DFT results

AgAlZr$_{2}$ (Pmm2), on the lattice of Zr2AgIn by LDA+SOC → computed band gap 0.0 eV
SrCu (R-3m) by rSCAN → computed band gap 0.0 eV
MnZn4 (Im-3m) by MVS (remark: not the ground state) → computed band gap 0.0 eV
Pt7Ni2 (P-31m) by HSEsol → computed band gap 0.0 eV